First-principles data

When polar orthorhombic ZrO2 with C substituting for 3.12% of the cations (unstressed, one Zr31CO64 special quasi-random structure, single-domain, long axis labelled 1, positive 3 along the polarization relative to the fluorite parent phase) is calculated with r2SCAN+rVV10 (remark: not checked against measurements), the elastic constant C44 is 80 GPa, the elastic constant C55 is 81 GPa and the elastic constant C66 is 114 GPa.

When the gas-phase reaction Ti(NMe2)3(SH) → Ti(NMe2)3 + SH is calculated with a collision-limit estimate on ωB97M-V//PBE0-D3(BJ) (remark: not checked against measurements; unsure, as CCSD(T) disagrees), the log10 of an upper bound on the high-pressure rate constant in s⁻¹ (200 °C) is -20.4, the log10 of an upper bound on the high-pressure rate constant in s⁻¹ (300 °C) is -13.9 and the log10 of an upper bound on the high-pressure rate constant in s⁻¹ (400 °C) is -9.2.

We ran harmonic transition-state theory on optB88-vdW//rev-vdW-DF2 on the reaction CH2NH* → CH2* + NH* on Al-terminated γ-TiAl(110) (remark: the same calculation in rev-vdW-DF2 missed its lab check on barriers) and found that its log10 of the forward rate constant in s⁻¹ (200 °C) is 7.4, its log10 of the forward rate constant in s⁻¹ (300 °C) is 8.5, its log10 of the forward rate constant in s⁻¹ (400 °C) is 9.2, its log10 of the backward rate constant in s⁻¹ (300 °C, per site at unit coverages) is -5.2 and its log10 of the reaction probability per collision from the gas (300 °C) is 0.0.

We ran PBE0-D3(BJ)//ωB97X-D3(BJ) on the gas-phase dissociative electron attachment e⁻ + RuCp(CO)2 → Ru(CO)2⁻ + Cp (remark: not checked against measurements) and found that its thermochemical threshold energy at 0 K is 2.69 eV.

When the gas-phase reaction SnH2I2 → SnHI2 + H is calculated with ωB97M-V//PBE0-D3(BJ), the bond dissociation enthalpy at 298 K is 288.0 kJ/mol, the Gibbs energy of reaction at 298 K and 1 bar is 251 kJ/mol, the Gibbs energy of reaction at 500 K and 1 bar is 226 kJ/mol and the Gibbs energy of reaction at 700 K and 1 bar is 200 kJ/mol.

When gaseous NbEtF4 (name: ethyltetrafluoroniobium) is calculated with ωB97M-V without VV10//ωB97X-D3(BJ) (remark: not checked against measurements), the mean static electronic polarizability is 10.1 Å³.

When Rh(CH2CHCH2)(CO)* → Rh(CH2CHCH2)* + CO* over the Si-terminated (011) facet of RhSi (MnP-type structure, b < a < c) is calculated with RPBE//rev-vdW-DF2 (remark: this method puts whole depositions too far uphill), the reaction energy (each species adsorbed separately) is 0.36 eV.

We ran r2SCAN-D4/SMD//B3LYP-D4 with no outer waters and a literature proton hydration energy on the reaction [Ga(C6H5N3)(H2O)5]³⁺ ⇌ [Ga(C6H5N3)(OH)(H2O)4]²⁺ + H⁺ in aqueous solution (ligand, in any protonation state: benzotriazole) (remark: the same calculation in ωB97M-V/SMD missed its lab check; the method's mean absolute error on like measurements is 4.0 log units) and found that its pKa at 25 °C is -2.9.